[r2SCAN on HSE06 geometries] hexagonal gallium(III) nitride, Cu on the Ga site, charge 0, spin 1, about Cs symmetry, nucleus: N with 3 Ga at 1.95 to 1.96 Å and 1 Cu at 1.99 Å, 1.99 Å from the atom with the most spin, mean of 2 alike: ¹⁴N NQCC = 1.33 MHz, net unpaired spin inside the atomic Voronoi polyhedron = 0.304 electrons
[r2SCAN on HSE06 geometries] beta-Si3N4 (P63/m), B on Si's site next to a vacancy of N, charge -1, spin 1/2, on the N site with 3 Si at a mean 1.73 Å, about Cs symmetry, nucleus: N with 3 Si at 1.71 to 1.78 Å, 1.78 Å from the atom with the most spin (remark: this charge is never the stable one): ¹⁴N NQCC = -2.24 MHz, net unpaired spin inside the atomic Voronoi polyhedron = 0.022 electrons
[r2SCAN on HSE06 geometries] wurtzite aluminum nitride, Ge on the N site, charge +1, spin 1, about Cs symmetry, nucleus: N with 4 Al at 1.88 to 1.91 Å, 3.24 Å from the atom with the most spin: ¹⁴N NQCC = 0.35 MHz, net unpaired spin inside the atomic Voronoi polyhedron = 0.053 electrons